Compound; Space group; Method; Remark; Calculated gap between filled and empty bands at the mesh's k-points, which can be wider than the band gap (0 if under 0.1 eV) [eV]
HfFeSb3; Pbcm; DFT-PBE; -; 0.00
rhombohedral calcium manganese vanadium oxide (Ca₃MnVO₆); R3̄c; PBE+U; -; 1.31
tetragonal europium platinum arsenide (Eu₂Pt₆As₃); I4₁/amd; PBE+U; -; 0.00
monoclinic BaVN₂O₈; C2/m; PBE+U; -; 1.54
Ba3Ru2CrO9; P63/mmc; DFT (r2SCAN); -; 0.00
orthorhombic iron bismuth gallium oxide (FeBiGaO₄); Imma; PBE+U; -; 0.73
triclinic barium strontium chromium oxide (Ba₂SrCr₃O₉); P1; PBE+U; -; 0.97
tetragonal potassium bismuth vanadium oxide (KBiV₂O₆); P4mm; DFT (r2SCAN); -; 1.07
monoclinic lithium manganese molybdenum oxide (LiMnMo₂O₈); C2/c; DFT (r2SCAN); -; 0.29
monoclinic sodium titanium chromium oxide (Na₂Ti₃CrO₉); C2/m; PBE+U; -; 1.18
orthorhombic strontium manganese chromium oxide (SrMn₄CrO₇); Cmc2₁; PBE+U; -; 0.00
Sr4ZrCr3O12; Cmmm; DFT (r2SCAN); -; 0.00
orthorhombic lithium manganese aluminum fluoride (Li₂MnAlF₇); Imma; PBE+U; -; 4.26
hexagonal praseodymium cobalt nickel carbide (PrCoNi₃C); P6/mmm; DFT-PBE; 4f levels left out; 0.00
V7MnO12F4; Amm2; PBE+U; -; 0.92
La2Rh3Ni2B4; Fmmm; DFT-PBE; -; 0.00